Crystal & System & Functional & Remark & Result \\
\hline
TiO$_2$(101) (anatase, clean surface) & ordered monolayer of the phosphonic acid C6H6F9O3P (R-PO(OH)2 → RPO3H* + H*, R = 1H,1H,2H,2H-perfluorohexyl, H* on a surface anion), 2.58 molecules per nm², 1 per cell & rev-vdW-DF2 & not checked against measurements & reaction energy per molecule relative to the uncoated surface and gas-phase molecules (negative = favorable) -2.64 eV; monolayer formation energy per unit area from the uncoated surface and the gas (negative if favourable) -6.8 eV/nm² \\
bare θ-TaN(0001), ending in Ta & ordered monolayer of the amine C10H6F17N (R-NH2 → RNH2*, R = 1H,1H,2H,2H-perfluorodecyl), 3.36 molecules per nm², 1 per cell & BEEF-vdW on rev-vdW-DF2 geometries & not checked against measurements; the uncoated surface has a lower, rebuilt form & reaction energy per molecule relative to the uncoated surface and gas-phase molecules (negative = favorable) -1.87 eV \\
unfunctionalized MgO(100) & ordered monolayer of the sulfonic acid C6H6O3S (R-SO3H → RSO3* + H*, R = phenyl, H* on a surface anion), 4.55 molecules per nm², 2 per cell & optB88-vdW on rev-vdW-DF2 geometries & not checked against measurements & reaction energy per molecule relative to the uncoated surface and gas-phase molecules (negative = favorable) -2.41 eV \\
adsorbate-free Rh(111) surface & ordered monolayer of the thiol C12H23F3S (R-SH → RS* + ½ H2, R = 12,12,12-trifluorododecyl), 4.02 molecules per nm², 1 per cell & BEEF-vdW on rev-vdW-DF2 geometries & not checked against measurements & reaction energy per molecule relative to the uncoated surface and gas-phase molecules (negative = favorable) -2.40 eV; work function of the bare surface 5.36 eV \\
α-quartz SiO2(10-10) with 7.6 vicinal silanols per nm² & ordered monolayer of the silanetriol C4H12O3Si (O-H* + R-Si(OH)3 → O-Si(OH)2R* + H2O, R = butyl), 3.82 molecules per nm², 1 per cell & optB88-vdW on rev-vdW-DF2 geometries & not checked against measurements; the silanes aren't cross-linked & reaction energy per molecule relative to the uncoated surface and gas-phase molecules (negative = favorable) -1.09 eV \\
adsorbate-free Pd(111) surface & ordered monolayer of the amine C4H11N (R-NH2 → RNH2*, R = butyl), 5.09 molecules per nm², 1 per cell & rev-vdW-DF2 & not checked against measurements; r2SCAN+rVV10's magnetism here may be an artefact & reaction energy per molecule relative to the uncoated surface and gas-phase molecules (negative = favorable) -1.10 eV; monolayer formation energy per unit area from the uncoated surface and the gas (negative if favourable) -5.6 eV/nm²; work function of the bare surface 5.57 eV \\
adsorbate-free Ir(111) surface & ordered monolayer of the amine C18H39N (R-NH2 → RNH2*, R = octadecyl), 5.24 molecules per nm², 1 per cell & rev-vdW-DF2 & not checked against measurements; a thicker slab probably binds a little more strongly & reaction energy per molecule relative to the uncoated surface and gas-phase molecules (negative = favorable) -2.37 eV; monolayer formation energy per unit area from the uncoated surface and the gas (negative if favourable) -12.4 eV/nm² \\
α-Al$_2$O$_3$(0001) (hydroxylated, 15.3 μ-OH/nm²) & ordered monolayer of the aminosilane C10H12F5NSi (O-H* + R-SiMe2(NMe2) → O-SiMe2R* + HNMe2, R = pentafluorophenyl), 2.56 molecules per nm², 2 per cell & rev-vdW-DF2 & not checked against measurements & reaction energy per molecule relative to the uncoated surface and gas-phase molecules (negative = favorable) -0.20 eV; monolayer formation energy per unit area from the uncoated surface and the gas (negative if favourable) -0.5 eV/nm² \\
bare Ti(0001) & ordered monolayer of the amine C4H11N (R-NH2 → RNH2*, R = butyl), 4.49 molecules per nm², 1 per cell & optB88-vdW on rev-vdW-DF2 geometries & not checked against measurements; r2SCAN+rVV10's magnetism here may be an artefact; without spin, though the layer may be magnetic & reaction energy per molecule relative to the uncoated surface and gas-phase molecules (negative = favorable) -1.49 eV \\
bare Mo(110) & ordered monolayer of the phosphonic acid C11H26NO3P (R-PO(OH)2 → RPO3H* + ½ H2, R = 11-aminoundecyl), 3.58 molecules per nm², 1 per cell & r2SCAN+rVV10 on rev-vdW-DF2 geometries & not checked against measurements & reaction energy per molecule relative to the uncoated surface and gas-phase molecules (negative = favorable) -3.84 eV; work function of the bare surface 4.76 eV \\
bare hexagonal La$_2$O$_3$(0001) & ordered monolayer of the carboxylic acid C11H5F17O2 (R-COOH → RCOO* + H*, R = 1H,1H,2H,2H-perfluorodecyl, H* on a surface anion), 2.49 molecules per nm², 1 per cell & r2SCAN+rVV10 on rev-vdW-DF2 geometries & not checked against measurements; includes a rearrangement of the surface & reaction energy per molecule relative to the uncoated surface and gas-phase molecules (negative = favorable) -2.88 eV \\
unfunctionalized AlN(10$\bar{1}$0) & ordered monolayer of the phosphonic acid C4H11O3P (R-PO(OH)2 → RPO3H* + H*, R = butyl, H* on a surface anion), 3.24 molecules per nm², 1 per cell & optB88-vdW on rev-vdW-DF2 geometries & not checked against measurements; protons moved, so the layer isn't quite the equation's product & reaction energy per molecule relative to the uncoated surface and gas-phase molecules (negative = favorable) -7.07 eV \\
bare Cu(110) & ordered monolayer of the amine C4H11N (R-NH2 → RNH2*, R = butyl), 4.46 molecules per nm², 2 per cell & optB88-vdW on rev-vdW-DF2 geometries & not checked against measurements; a thicker slab binds a little more weakly & reaction energy per molecule relative to the uncoated surface and gas-phase molecules (negative = favorable) -1.18 eV \\
unfunctionalized GaN(10$\bar{1}$0) & ordered monolayer of the carboxylic acid C13H26O2 (R-COOH → RCOO* + H*, R = dodecyl, H* on a surface anion), 4.06 molecules per nm², 2 per cell & optB88-vdW on rev-vdW-DF2 geometries & not checked against measurements & reaction energy per molecule relative to the uncoated surface and gas-phase molecules (negative = favorable) -4.49 eV \\
adsorbate-free β-phase Ga$_2$O$_3$(010) & ordered monolayer of the thiol C4H10S (R-SH → RS* + H*, R = butyl, H* on a surface anion), 1.46 molecules per nm², 1 per cell & optB88-vdW on rev-vdW-DF2 geometries & not checked against measurements; the uncoated surface has a lower, rebuilt form & reaction energy per molecule relative to the uncoated surface and gas-phase molecules (negative = favorable) -3.16 eV \\
unfunctionalized ZrN(100) & ordered monolayer of the thiol C10H5F17S (R-SH → RS* + ½ H2, R = 1H,1H,2H,2H-perfluorodecyl), 3.82 molecules per nm², 2 per cell & r2SCAN+rVV10 on rev-vdW-DF2 geometries & not checked against measurements & reaction energy per molecule relative to the uncoated surface and gas-phase molecules (negative = favorable) -2.80 eV; work function of the bare surface 2.29 eV \\
bare tetragonal SrTiO3(001), SrO-ended & ordered monolayer of the thiol C10H5F17S (R-SH → RS* + H*, R = 1H,1H,2H,2H-perfluorodecyl, H* on a surface anion), 2.2 molecules per nm², 2 per cell & rev-vdW-DF2 & not checked against measurements & reaction energy per molecule relative to the uncoated surface and gas-phase molecules (negative = favorable) -2.18 eV; monolayer formation energy per unit area from the uncoated surface and the gas (negative if favourable) -4.8 eV/nm² \\
unfunctionalized TiN(100) & ordered monolayer of the alcohol C18H38O (R-OH → RO* + ½ H2, R = octadecyl), 4.48 molecules per nm², 2 per cell & r2SCAN+rVV10 on rev-vdW-DF2 geometries & not checked against measurements & reaction energy per molecule relative to the uncoated surface and gas-phase molecules (negative = favorable) -2.94 eV; work function of the bare surface 2.78 eV \\
bare ($\bar{1}$11) surface of the monoclinic polymorph of ZrO$_2$ & ordered monolayer of the carboxylic acid C13H23F3O2 (R-COOH → RCOO* + H*, R = 12,12,12-trifluorododecyl, H* on a surface anion), 2.25 molecules per nm², 1 per cell & BEEF-vdW on rev-vdW-DF2 geometries & not checked against measurements & reaction energy per molecule relative to the uncoated surface and gas-phase molecules (negative = favorable) -2.79 eV \\
adsorbate-free Ru(10$\bar{1}$0) surface & ordered monolayer of the thiol C12H26S (R-SH → RS* + ½ H2, R = dodecyl), 3.49 molecules per nm², 2 per cell & rev-vdW-DF2 & not checked against measurements & reaction energy per molecule relative to the uncoated surface and gas-phase molecules (negative = favorable) -3.30 eV; monolayer formation energy per unit area from the uncoated surface and the gas (negative if favourable) -11.5 eV/nm²; work function of the bare surface 5.03 eV \\
unfunctionalized RuAl(110) & ordered monolayer of the alcohol C12H26O (R-OH → RO* + ½ H2, R = dodecyl), 3.99 molecules per nm², 1 per cell & BEEF-vdW on rev-vdW-DF2 geometries & not checked against measurements; r2SCAN+rVV10's magnetism here may be an artefact & reaction energy per molecule relative to the uncoated surface and gas-phase molecules (negative = favorable) -1.59 eV; work function of the bare surface 4.90 eV \\
adsorbate-free Au(111) surface & ordered monolayer of the phosphonic acid C6H6F9O3P (R-PO(OH)2 → RPO3H* + ½ H2, R = 1H,1H,2H,2H-perfluorohexyl), 2.75 molecules per nm², 1 per cell & BEEF-vdW on rev-vdW-DF2 geometries & not checked against measurements; without the herringbone reconstruction & reaction energy per molecule relative to the uncoated surface and gas-phase molecules (negative = favorable) -0.47 eV; work function of the bare surface 5.37 eV \\
adsorbate-free Co(0001) surface & ordered monolayer of the amine C10H6F17N (R-NH2 → RNH2*, R = 1H,1H,2H,2H-perfluorodecyl), 2.72 molecules per nm², 1 per cell & r2SCAN+rVV10 on rev-vdW-DF2 geometries & not checked against measurements & reaction energy per molecule relative to the uncoated surface and gas-phase molecules (negative = favorable) -1.82 eV; work function of the bare surface 5.11 eV \\
adsorbate-free Al(111) surface & ordered monolayer of the thiol C6H5F9S (R-SH → RS* + ½ H2, R = 1H,1H,2H,2H-perfluorohexyl), 2.9 molecules per nm², 1 per cell & rev-vdW-DF2 & not checked against measurements; a thicker slab binds a little more weakly & reaction energy per molecule relative to the uncoated surface and gas-phase molecules (negative = favorable) -1.59 eV; monolayer formation energy per unit area from the uncoated surface and the gas (negative if favourable) -4.6 eV/nm² \\
tetragonal W$_2$N of β-Mo$_2$N type, bare (001) surface & ordered monolayer of the thiol C10H5F17S (R-SH → RS* + ½ H2, R = 1H,1H,2H,2H-perfluorodecyl), 3.64 molecules per nm², 2 per cell & r2SCAN+rVV10 on rev-vdW-DF2 geometries & not checked against measurements; the uncoated surface has a lower, rebuilt form & reaction energy per molecule relative to the uncoated surface and gas-phase molecules (negative = favorable) -3.20 eV \\
adsorbate-free Ta(110) surface & ordered monolayer of the alkyne C14H26 (R-C≡CH → RCC* + ½ H2, R = dodecyl), 4.35 molecules per nm², 1 per cell & r2SCAN+rVV10 on rev-vdW-DF2 geometries & not checked against measurements & reaction energy per molecule relative to the uncoated surface and gas-phase molecules (negative = favorable) -5.26 eV; work function of the bare surface 5.01 eV \\
adsorbate-free Ni(111) surface & ordered monolayer of the alcohol C4H10O (R-OH → RO* + ½ H2, R = butyl), 5.5 molecules per nm², 2 per cell & r2SCAN+rVV10 on rev-vdW-DF2 geometries & not checked against measurements & reaction energy per molecule relative to the uncoated surface and gas-phase molecules (negative = favorable) -1.06 eV; work function of the bare surface 5.02 eV \\
adsorbate-free Ag(111) surface & ordered monolayer of the sulfonic acid C10H5F17O3S (R-SO3H → RSO3* + ½ H2, R = 1H,1H,2H,2H-perfluorodecyl), 2.78 molecules per nm², 1 per cell & r2SCAN+rVV10 on rev-vdW-DF2 geometries & not checked against measurements & reaction energy per molecule relative to the uncoated surface and gas-phase molecules (negative = favorable) -1.97 eV; work function of the bare surface 4.53 eV \\
adsorbate-free β-phase Mo$_2$N(001) & ordered monolayer of the amine C18H39N (R-NH2 → RNH2*, R = octadecyl), 3.69 molecules per nm², 2 per cell & r2SCAN+rVV10 on rev-vdW-DF2 geometries & not checked against measurements; r2SCAN+rVV10's magnetism here may be an artefact; the uncoated surface has a lower, rebuilt form & reaction energy per molecule relative to the uncoated surface and gas-phase molecules (negative = favorable) -2.76 eV \\
hydroxylated rutile SnO2(110), with 4.7 terminal OH and 4.7 bridging OH per nm² & ordered monolayer of the aminosilane C8H21NSi (O-H* + R-SiMe2(NMe2) → O-SiMe2R* + HNMe2, R = butyl), 3.11 molecules per nm², 2 per cell & BEEF-vdW on rev-vdW-DF2 geometries & not checked against measurements; sensitive to the slab's thickness & reaction energy per molecule relative to the uncoated surface and gas-phase molecules (negative = favorable) -0.28 eV \\